First-principles data

compound	symmetry	case	lab value	method	remark	result
Fe3PO7	R3m, #160	on the lattice of Ni3PO7	-	vdW-DF2	-	net magnetic moment μ 0.41 μB per atom
Ga5N2PSb2	R3m	at 10 GPa	-	BEEF-vdW	-	density of states within about 0.2 eV of the Fermi energy 0.273 states/eV per atom
Cd3ZnHg2O6	C2/m	C2/m order with 67% unlike pairs	-	HSE06 hybrid DFT	-	calculated bandgap 1.82 eV
SrAlBi2	P4/mmm, #123	-	-	PET-OMAD-S (machine-learned potential)	-	E_f -0.34 eV/atom
Ba2Ca2AsBiS	I4mm, #107	-	-	DFT (PBEsol)	-	average electron effective mass 0.17 mₑ
ZrSn2O6	P-31m	-	-	DSH	-	calculated direct band gap 5.935 eV
PtNb2Te6	C2/m, #12	-	-	rev-vdW-DF2	-	cell volume per atom 26.3 Å^3/atom
Mg2SnO4	C2/m, #12	-0.75% uniaxial strain along [100]	-	DFT (PBEsol)	-	average electron effective mass 0.29 mₑ
Na2LiSbS4	I-4, #82	I-4 order with 33% unlike pairs	-	HSE06 hybrid DFT	-	calculated bandgap 0.00 eV
orthorhombic MoF6	-	+0.75% uniaxial strain along [001]	-	M05-2X	-	calculated bandgap 9.64 eV
ordered Cu2Sn0.5Ge0.5Te3	Cm, #8	-0.5% uniaxial strain along [010]	-	DFT (PBEsol)	-	density of states within about 0.4 eV of the Fermi energy 0.236 states/eV per atom; strain energy per atom 0.158 meV atom⁻¹; uniaxial stress (tension positive) -0.347 GPa
Ca2LaTaO6	R-3	-	-	DFT (PBEsol)	-	Debye temperature from elastic constants 454.4 K
RuCu4Au4	I4/mmm, #139	on the lattice of RuCu4Ni4	-	r²SCAN+rVV10	-	density of states within about 0.2 eV of the Fermi energy 0.631 states/eV per atom
6H-SiC	P6_3mc, #186	started as P63mc	band gap 2.9 eV (6H, 298 K)	TPSS	-	calculated bandgap 2.15 eV
Zr2TaGe6	C222, #21	-	-	HSE06 hybrid DFT	-	E_f -0.48 eV/atom
Hf3Pd2Sn3	P-62m, #189	-	-	PET-MAD-S 1.6 (machine-learned potential)	without LO-TO splitting	highest-frequency Γ mode without LO–TO splitting 190 cm-1
YAgSn	P6_3mc, #186	+3.6% biaxial strain in the (0001) plane	-	DFT (PBEsol)	-	density of states within about 0.2 eV of the Fermi energy 0.209 states/eV per atom; strain energy per atom 33.25 meV atom⁻¹; mean in-plane stress (negative in compression) 6.064 GPa
ZnIn2GeN4	I-42m, #121	-	-	vdW-DF2	-	cell volume per atom 14.7 Å^3/atom
ordered CdSe0.8Te0.2	R3m, #160	+1% biaxial strain in the (11-20) plane	-	r2SCAN meta-GGA	-	strain energy per atom 1.180 meV atom⁻¹; mean in-plane stress (negative in compression) 0.751 GPa
Ti3Cu2Ga3	P-62m, #189	-	-	optB88-vdW	-	density of states within about 0.2 eV of the Fermi energy 0.792 states/eV per atom
Mn2CoAl3	P4/mmm, #123	-1.5% biaxial strain in the (001) plane	-	r²SCAN-L	-	density of states within about 0.2 eV of the Fermi energy 0.403 states/eV per atom; near-E_F spin polarization -21.32 %; maximum site-projected spin moment 2.455 μB
ZrTa3Sn2	Fmm2	-	-	OFR2	doubtful: it includes the strain energy of another functional's geometry	E_f 0.10 eV/atom
Ge-III	-	-1.5% biaxial strain in the (100) plane	unstrained Ge (Fd-3m): refractive index 4.01 (at 7000 nm)	TASK	-	photon energy at which the absorption coefficient reaches 10 μm⁻¹ 1.749 eV; power reflection coefficient at 589 nm 53.16 %; n(589 nm) 6.039; k at 589 nm 1.425; n(193 nm) 1.040; k at 193 nm 2.693
InYSe2	C2/c, #15	-	-	MACE-MPA-0 (machine-learned potential)	-	min. optical phonon freq. at Γ (imag. as negative) -30.52 cm-1